DFT results

formula & space group & case & method & result \\
\hline
rhombohedral KNbO3 & R3m & -1.5% biaxial strain in the (0001) plane & LAK & energy relative to the unstrained cell 6.045 meV/atom; mean in-plane stress, positive in tension -4.386 GPa \\
trigonal Ga2AlP3 & P3m1, no. 156 & lattice parameters set to Ga2AlAs3 values & HSE06@PBE & theoretical smallest direct gap 1.926 eV \\